{"compound": "Ag2ZnSi2", "space_group": "C2/m", "method": "LDA", "heat of formation [eV atom⁻¹]": 0.22}
{"compound": "VW3S4Se4", "space_group": "Imm2", "method": "rVV10", "heat of formation [eV atom⁻¹]": -0.70}